{"formula": "He2CoFeF6", "sg": "P4/mmm", "xc": "r2SCAN+U", "atomic volume [Å^3/atom]": 11.3}